DFT results

Calculations on cubic GaCoMnV in P4̄3m with r2SCAN meta-GGA yield a Bader partial charge averaged over V sites of 0.84 e, a Bader partial charge averaged over Mn sites of -0.14 e, a Bader partial charge averaged over Co sites of -0.53 e and a Bader partial charge averaged over Ga sites of -0.17 e.
Calculations on orthorhombic NiTeSe in Pmn2₁ with r2SCAN meta-GGA yield a Bader partial charge averaged over Ni sites of 0.43 e, a Bader partial charge averaged over Te sites of 0.06 e and a Bader partial charge averaged over Se sites of -0.49 e.
With r2SCAN+rVV10, we obtain for Co2PdSn4Se12 in C2/m a Bader partial charge averaged over Co sites of 0.60 e, a Bader partial charge averaged over Pd sites of 0.13 e, a Bader partial charge averaged over Sn sites of 1.31 e and a Bader partial charge averaged over Se sites of -0.55 e.
Calculations on Y2PtB10 in Pbam with r2SCAN meta-GGA yield a Bader partial charge averaged over Y sites of 1.91 e, a Bader partial charge averaged over Pt sites of -0.80 e and a Bader partial charge averaged over B sites of -0.30 e.
Calculations on rhombohedral Cu₂Sb₃ in R3̄c with r2SCAN meta-GGA yield a Bader partial charge averaged over Cu sites of -0.08 e and a Bader partial charge averaged over Sb sites of 0.05 e.
Calculations on Y3Co6Ge5 in Pmmn with r2SCAN meta-GGA yield a Bader partial charge averaged over Y sites of 1.71 e, a Bader partial charge averaged over Co sites of -0.30 e and a Bader partial charge averaged over Ge sites of -0.66 e.
Calculations on ScCrCo2Sb2 in Pmn21 with r2SCAN meta-GGA yield a Bader partial charge averaged over Sc sites of 1.52 e, a Bader partial charge averaged over Cr sites of 0.81 e, a Bader partial charge averaged over Co sites of -0.65 e and a Bader partial charge averaged over Sb sites of -0.51 e.
With r2SCAN meta-GGA, we obtain for orthorhombic Pd₅Sr₄As₅ in Cmcm a Bader partial charge averaged over Sr sites of 1.44 e, a Bader partial charge averaged over Pd sites of -0.50 e and a Bader partial charge averaged over As sites of -0.65 e.
With r2SCAN+U, we obtain for rhombohedral MnMgO₂ in R3̄m a Bader partial charge averaged over Mg sites of 1.75 e, a Bader partial charge averaged over Mn sites of 1.47 e and a Bader partial charge averaged over O sites of -1.61 e.
Calculations on orthorhombic AlAu₃La₂ in Fmmm with r2SCAN meta-GGA yield a Bader partial charge averaged over La sites of 1.59 e, a Bader partial charge averaged over Au sites of -1.42 e and a Bader partial charge averaged over Al sites of 1.09 e.
Calculations on monoclinic C₁₄H₁₆N₂ in P2₁/c with r2SCAN+rVV10 yield a Bader partial charge averaged over C sites of 0.09 e, a Bader partial charge averaged over H sites of 0.09 e and a Bader partial charge averaged over N sites of -1.29 e.
With r2SCAN meta-GGA, we obtain for hexagonal ZnPtMg in P6̄m2 a Bader partial charge averaged over Mg sites of 1.62 e, a Bader partial charge averaged over Pt sites of -1.65 e and a Bader partial charge averaged over Zn sites of 0.03 e.